Within r²SCAN+D3(BJ), AlN (under biaxial strain of -0.75% in the (0001) plane) is found to have a static dielectric constant of 8.0. As measured, unstrained AlN (hexagonal, P63mc) has a static permittivity of 8.9 (at 1 MHz).
BiTe2 (C2/m, monoclinic) was studied in r²SCAN+D3(BJ), where its density equals 7.323 g/cm³, its mean distance to the nearest neighbour equals 2.869 Å, its lattice constant a equals 18.34 Å, its lattice constant b equals 4.426 Å, its lattice constant c equals 13.21 Å and its β of the conventional cell equals 128.2 °.
Within SevenNet-0 (machine-learned potential), AlGaIn2Sb4 (Cm, monoclinic) is found to have a shear modulus (Hill average) of 13.20 GPa, a Young's modulus (Hill average) of 35.58 GPa, a Poisson's ratio (Hill average) of 0.347, a Vickers hardness (empirical estimate) of 1.994 GPa, a longitudinal speed of sound in a polycrystal of 3.336 km/s and a transverse speed of sound in a polycrystal of 1.613 km/s.
Within r2SCAN meta-GGA, NbO8Ti3 (Pmm2, orthorhombic) (under biaxial strain of +2.4% in the (010) plane) is found to have an energy relative to the unstrained cell of 11.37 meV/atom and a mean in-plane stress, positive in tension of 4.514 GPa.